In(SeO4)(OH) in P-1, (100) surface by DD-RSH-CAM, as a correction to r2SCAN+rVV10 (remark: about 0.9 eV less on a face of like energy) → ionization energy (IE) calculated with the DD-RSH-CAM hybrid functional 12.59 eV, electron affinity χ calculated with DD-RSH-CAM 5.16 eV
La$_{3}$Si$_{6}$N$_{11}$(111) slab in P4bm, tetragonal by DD-RSH-CAM, as a correction to r2SCAN (remark: from the mean of two faces 1.3 eV apart) → ionization energy (IE) calculated with the DD-RSH-CAM hybrid functional 5.74 eV, electron affinity χ calculated with DD-RSH-CAM 0.85 eV